Computed values

Formula	Symmetry	System	Functional	Result
Cr4CH2	No. 55	no spin	DFT-r2SCAN	ΔEf 0.09 eV atom⁻¹
Al2BeGeO6	No. 33	no spin	DFT-HSE06	calculated smallest direct gap 6.51 eV; volumetric mass density 4.53 g/cm^3
Ba2AsN3	Cmcm	-	DFT-r2SCAN	shear modulus 37 GPa; Young modulus 96 GPa
CrTiGe	No. 189	-	DFT-r2SCAN	highest zone-centre vibrational wavenumber excluding the longitudinal-optical (LO) shift 322 cm⁻¹
monoclinic lutetium nickelate	-	-	r²SCAN+U	volumetric mass density 9.10 g/cm^3; energy above the convex hull of competing phases -5 meV/atom
Bi2Ag3Cs3	No. 63	-	DFT-HSE06	calculated smallest direct gap 0.96 eV; calculated band-gap energy (incl. SOC) 0.86 eV
HgCs4P2	No. 166	(0001)-oriented surface	r²SCAN+rVV10	specific surface energy 0.21 J m⁻²
Fe4S3	No. 11	-	r²SCAN+rVV10	largest atom-resolved magnetic moment 2.91 μB; μ0M 0.00 T; energy change from FM to the most stable non-FM ordering -86 meV per magnetic atom
defect chalcopyrite cadmium gallium telluride	No. 82	start: r²SCAN	GW (G0W0@r²SCAN)	calculated energy band gap 2.19 eV
BeCd2Te3	No. 136	-	r²SCAN+rVV10	ΔEf -0.42 eV atom⁻¹
Ir6Zr2B	No. 225	-	DFT-r2SCAN	volume per atom 14.6 Å³/atom
TaInO2	No. 14	-	DFT-r2SCAN	volume per atom 16.6 Å³/atom